DFT results

Compound	Symmetry	System	Functional	Remark	Smallest-magnitude principal value of the ⁶⁹Ga hyperfine tensor [MHz]	⁶⁹Ga A-tensor eigenvalue of intermediate magnitude [MHz]	⁶⁹Ga principal hyperfine coupling constant (largest in magnitude) [MHz]
wurtzite GaN	P63mc	Sn on Ga's site next to a vacancy of N, charge +1, spin 1/2, about C1 symmetry, nucleus: Ga with 4 N at 1.93 to 1.95 Å, 3.13 Å from the atom with the most spin	hybrid DFT (HSE06)	the isotropic part lacks core polarization	48.1	48.2	56.2
β-gallium oxide	-	pair made of Li on the Ga site and a H interstitial defect, charge 0, spin 1/2, on the Ga site with 4 O at a mean 1.84 Å, about C1 symmetry, nucleus: Ga with 4 O at 1.83 to 1.86 Å, 3.28 Å from the atom with the most spin	hybrid DFT (HSE06)	the isotropic part lacks core polarization	-15.8	-17.3	-17.5